mBEEF gives a (010)-oriented surface of Ta3MoAs3P [Cm, no. 8] (8.4 Å film) an electronic DOS in a window of about ±0.2 eV centered on the Fermi energy of 0.508 states/eV per atom.

MS-PBEl gives a (100)-oriented surface of Pt3Pd7 [C2/m, no. 12] (20.6 Å film) an E_vac − EF of 4.85 eV.

LDA (VWN) predicts that a neutral Rh antisite on the Pd site in RhPd3 [Pm-3m, no. 221] (32-atom cell) has an electronic DOS in a window of about ±0.4 eV centered on the Fermi energy of 1.688 states/eV per atom.

PBEsol+DMFT gives the (0001) surface of RhZn2Ga [P63/mmc] (11.9 Å film) a largest long-lived d-shell local moment in the paramagnetic state of 0.045 μB, a largest instantaneous d-shell magnetic moment of 1.067 μB and a quasiparticle mass renormalization of 1.034.